Calculated properties

According to DD-PBE0 on HSE06 geometries, the point defect V_Al in corundum (aluminum(III) oxide) (charge +2, spin 3/2, about C1 symmetry, nucleus: Al with 6 O at 1.82 to 2.00 Å, 3.49 Å from the atom with the most spin) (remark: a lower, rearranged state exists; the state is in doubt; the isotropic part lacks core polarization) has an isotropic component of the aluminum-27 hyperfine interaction of -9.43 MHz and an axial part b of the aluminum-27 hyperfine interaction (A∥ = A_iso + 2b) of 0.47 MHz.
According to PBEsol on HSE06 geometries, the point defect C_Al in wurtzite aluminium nitride (charge -2, spin 1/2, about Cs symmetry, nucleus: Al with 4 N at 1.86 to 1.90 Å, 2.95 Å from the atom with the most spin, mean of 2 alike) (remark: this charge is never the stable one; the isotropic part lacks core polarization) has an isotropic component of the aluminum-27 hyperfine interaction of 20.1 MHz and an axial part b of the aluminum-27 hyperfine interaction (A∥ = A_iso + 2b) of 2.16 MHz.